DFT results

crystal, space group, case, theory, average κ_L at 300 K [W/mK], lattice thermal conductivity perpendicular to the c axis at 300 K [W/mK], lattice thermal conductivity parallel to c (300 K) [W/mK], mean κ_lat of the monoisotopic crystal at T = 300 K [W/mK]
hexagonal PtO2, P63mc, +2% biaxial strain in the (0001) plane, PET-OMat-S+D3(BJ) (machine-learned potential), 211.8, 315.9, 3.606, 225.8